Calculated properties

| compound | space group | experimental value | theory | result |
|---|---|---|---|---|
| Ba2Mg3CdSb4 | C222 | - | SCAN | hole conductivity effective mass (directional harmonic mean) 0.264 m_e |
| monoclinic Zn3Pt6CoNi2 | C2/m | - | PBEsol | polycrystalline longitudinal sound velocity 4.596 km s⁻¹; polycrystalline transverse sound velocity 2.320 km s⁻¹; elastic-constant Debye temperature TD 326.0 K |
| InAs | Cmc21 | InAs (zincblende, F-43m): band gap = 0.36 eV (300 K, direct) | HSE06 | computed bandgap 0.40 eV |
| Lu3GeSe2 | Immm | - | optB88-vdW | lowest q = 0 optical phonon frequency ν_opt (minus sign if imaginary) -38.03 cm⁻¹ |